Calculated properties

DFT-PBE predicts that a neutral carbon-site vacancy in cubic Zr$_{4}$C$_{3}$N [Pm$\bar{3}$m] (supercell size: 32 atoms, reference: pure elements) has a formation energy E$_{f}$ of 1.20 eV. DFT-PBE gives the (100) surface of Al2GaAs3 [I-4m2] (10.0 Å film) an electron affinity of 4.37 eV. PBE0 predicts that the (11-20) surface of Sc2InAlN4 [R-3m] (4.7 Å film) has an ionisation energy of 4.53 eV. MACE-MPA-0 (machine-learned potential) gives GaAl4 [C2/m] (remark: without LO-TO splitting) a highest-frequency Γ mode without LO–TO splitting of 253 cm-1. DFT-r2SCAN gives a bromine atom occupying a tellurium lattice site in 1T-PtTe$_{2}$ (1 in every 18 substituted) an electronic DOS in a window of about ±0.4 eV centered on the Fermi energy of 0.386 states/eV per atom. PW91 gives an ultrathin sheet of Hf$_{2}$Pt$_{2}$Se$_{3}$S$_{5}$ (remark: doubtful: it includes the strain energy of another functional's geometry) an E$_{mix}$ (reference: HfPtSe$_{4}$ and HfPtS$_{4}$ sheets of the same type) of -12.89 meV atom⁻¹. DFT-PBE predicts that monoclinic Pd$_{2}$Ni$_{3}$ [C2/m] has a shortest interatomic contact of 2.523 angstrom. DFT-PBE predicts that the (11-20) surface of AlHfN2F [P-6m2] (8.3 Å film) has a calculated lowest direct bandgap of 0.535 eV. DFT-PBE predicts that monoclinic Sn$_{2}$GeSi [C2/m] has a d$_{min}$ (non-H atoms only) of 2.455 angstrom. TPSS predicts that a neutral hydrogen interstitial in cubic Pd [Fm$\bar{3}$m] (supercell of 27 atoms) (remark: doubtful) has an electronic DOS in a window of about ±0.4 eV centered on the Fermi energy of 1.464 states/eV per atom. DFT (LDA) gives the (110) facet of CsCl-type RbBr (17.3 Å thick) a calculated lowest direct bandgap of 3.715 eV. Measurements on bulk RbBr (rock salt, Fm-3m) find a band gap of 7.2 eV (mostly low-temperature values). DFT-PBE predicts that a sheet of Hf6Ta2TeSSe14 has an E$_{mix}$ (reference: Hf$_{3}$TaSSe$_{7}$ and Hf$_{3}$TaTeSe$_{7}$ sheets of the same type) of -0.023 meV atom⁻¹. DFT-PBEsol gives a (111)-oriented film of RuGe$_{2}$ (approximately 14 Å thick, with Ir on the outermost Ge sites) an electronic DOS in a window of about ±0.2 eV centered on the Fermi energy of 0.882 states/eV per atom. PET-OMat-S (machine-learned potential) gives the (001) surface of Ru2Rh [Cmcm] (8.5 Å film) a specific surface energy of 2.49 J m-2. DFT-PBEsol predicts that spinel MnRh$_{2}$O$_{4}$ has a largest atomic spin magnetic moment of 4.162 Bohr magnetons. DFT-r2SCAN predicts that the (100) facet of monoclinic RuPdGeSi [P2$_{1}$] (4.8 Å thick) (remark: doubtful: the cells may differ in a second way, such as a distortion that only some of them made, so their differences needn't come from the stated change) has a work function of 4.49 eV. DFT-PBEsol predicts that the (010) facet of orthorhombic Pd$_{2}$SiGe [Pmc2$_{1}$] (18.5 Å thick) has an average distance from each atom to its closest neighbor of 2.437 angstrom, a slab thickness between the outermost nuclei of 17.25 angstrom and a shortest interatomic contact of 2.348 angstrom. DFT-PBEsol gives Cd substituting for Ga (site 2 of 2) in Ga2AlInO6 [R3] (1 in 8) a substitution energy of 3.91 eV. RPBE gives the (100) surface of Ni2GeSi [P21] (9.1 Å film) a work function of 4.35 eV. DFT-PBE gives monoclinic In$_{3}$Ga$_{3}$Al$_{2}$N$_{8}$ [Pm] an energy of mixing ΔE$_{mix}$ (reference states: Ga$_{3}$AlN$_{4}$ and In$_{3}$AlN$_{4}$, both in space group Pmc21) of 21.68 meV atom⁻¹. TPSS predicts that the (11$\bar{2}$0) facet of trigonal Mg$_{3}$ZnO$_{4}$ [P3m1] (4.8 Å thick) has an electron affinity of 2.66 eV. DFT-PBE predicts that a gallium atom occupying a germanium lattice site (site 5 of 5) in triclinic Ge$_{5}$Si$_{7}$ [P1] (1 in every 10 substituted) has an a of 3.949 angstrom, a lattice constant b of 6.834 angstrom, a c-axis lattice parameter of 10.51 angstrom, an average nearest-neighbor distance at the 4-coordinate dopant site of 2.431 angstrom and a relative variation of the volume per atom of 0.313 %. rSCAN gives the (110) surface of zinc-blende BP [F-43m] (20.9 Å film) an electron affinity of 5.14 eV. DFT-r2SCAN gives the (100) facet of orthorhombic GeSiO$_{4}$ [Pmn2$_{1}$] (8.3 Å thick) a calculated bandgap of 1.91 eV.